Simulation summary

gaseous PH2(NCO) (name: (isocyanato)phosphine) was studied in binary-encounter-Bethe (BEB) theory on Hartree-Fock orbitals with an ωB97M-V threshold (remark: not checked against measurements), where its maximum total EI cross section equals 7.91 Å² and its peak position of the electron-impact ionization cross section equals 80 eV.
gaseous RhCp(CO) (name: carbonyl(cyclopentadienyl)rhodium) was studied in binary-encounter-Bethe (BEB) theory on Hartree-Fock orbitals with an ωB97M-V threshold (remark: not checked against measurements; Hartree-Fock's electronic state may differ from DFT's; a ground state's spin is unsure), where its maximum total EI cross section equals 18.9 Å² and its peak position of the electron-impact ionization cross section equals 79 eV.
Within binary-encounter-Bethe (BEB) theory on Hartree-Fock orbitals with an ωB97M-V threshold, gaseous WCl2Br2 (name: dibromodichlorotungsten) (remark: not checked against measurements; Hartree-Fock's electronic state may differ from DFT's) is found to have a maximum total EI cross section of 17.7 Å² and a peak position of the electron-impact ionization cross section of 68 eV.
gaseous ZnF(NH2) (name: amidofluorozinc) was studied in binary-encounter-Bethe (BEB) theory on Hartree-Fock orbitals with an ωB97M-V threshold (remark: not checked against measurements), where its maximum total EI cross section equals 6.14 Å² and its peak position of the electron-impact ionization cross section equals 100 eV.
Within binary-encounter-Bethe (BEB) theory on Hartree-Fock orbitals with an ωB97M-V threshold, gaseous Zn(NHMe)2 (name: bis(methylamido)zinc) (remark: not checked against measurements) is found to have a maximum total EI cross section of 13.7 Å² and a peak position of the electron-impact ionization cross section of 78 eV.
Within binary-encounter-Bethe (BEB) theory on Hartree-Fock orbitals with an ωB97M-V threshold, gaseous VBr (name: vanadium monobromide) (remark: not checked against measurements; its ionization threshold is unsure; Hartree-Fock's electronic state may differ from DFT's) is found to have a maximum total EI cross section of 8.48 Å² and a peak position of the electron-impact ionization cross section of 56 eV.
Within binary-encounter-Bethe (BEB) theory on Hartree-Fock orbitals with an ωB97M-V threshold, gaseous In(tBu)2 (name: bis(tert-butyl)indium) (remark: not checked against measurements) is found to have a maximum total EI cross section of 26.1 Å² and a peak position of the electron-impact ionization cross section of 73 eV.
Within binary-encounter-Bethe (BEB) theory on Hartree-Fock orbitals with an ωB97M-V threshold, gaseous BF(NH2) (name: amidofluoroboron) (remark: not checked against measurements) is found to have a maximum total EI cross section of 5.05 Å² and a peak position of the electron-impact ionization cross section of 89 eV.
Within binary-encounter-Bethe (BEB) theory on Hartree-Fock orbitals with an ωB97M-V threshold, gaseous Ir(MeCp)(C4H6) (name: (butadiene)(methylcyclopentadienyl)iridium) (remark: not checked against measurements; Hartree-Fock's electronic state may differ from DFT's) is found to have a maximum total EI cross section of 29.1 Å² and a peak position of the electron-impact ionization cross section of 74 eV.
Within binary-encounter-Bethe (BEB) theory on Hartree-Fock orbitals with an ωB97M-V threshold, gaseous LuI3 (name: lutetium triiodide) (remark: not checked against measurements; Hartree-Fock's electronic state may differ from DFT's) is found to have a maximum total EI cross section of 18.8 Å² and a peak position of the electron-impact ionization cross section of 56 eV.
Within binary-encounter-Bethe (BEB) theory on Hartree-Fock orbitals with an ωB97M-V threshold, gaseous nBu (name: butyl radical) is found to have a maximum total EI cross section of 10.9 Å².
gaseous MoMeF5 (name: pentafluoro(methyl)molybdenum) was studied in binary-encounter-Bethe (BEB) theory on Hartree-Fock orbitals with an ωB97M-V threshold (remark: not checked against measurements; Hartree-Fock's electronic state may differ from DFT's), where its maximum total EI cross section equals 10.4 Å² and its peak position of the electron-impact ionization cross section equals 116 eV.
Within binary-encounter-Bethe (BEB) theory on Hartree-Fock orbitals with an ωB97M-V threshold, gaseous GeF2(OH)2 (name: difluorodihydroxygermane) (remark: not checked against measurements) is found to have a maximum total EI cross section of 7.42 Å² and a peak position of the electron-impact ionization cross section of 108 eV.
gaseous Ge(O)H (name: hydridooxogermanium) was studied in binary-encounter-Bethe (BEB) theory on Hartree-Fock orbitals with an ωB97M-V threshold (remark: its ionization threshold is unsure), where its maximum total EI cross section equals 4.92 Å².
gaseous AlEtCl2 (name: dichloro(ethyl)aluminium) was studied in binary-encounter-Bethe (BEB) theory on Hartree-Fock orbitals with an ωB97M-V threshold (remark: not checked against measurements), where its maximum total EI cross section equals 14.1 Å² and its peak position of the electron-impact ionization cross section equals 70 eV.
gaseous HfO (name: hafnium monoxide) was studied in binary-encounter-Bethe (BEB) theory on Hartree-Fock orbitals with an ωB97M-V threshold (remark: not checked against measurements; Hartree-Fock's electronic state may differ from DFT's), where its maximum total EI cross section equals 6.50 Å² and its peak position of the electron-impact ionization cross section equals 62 eV.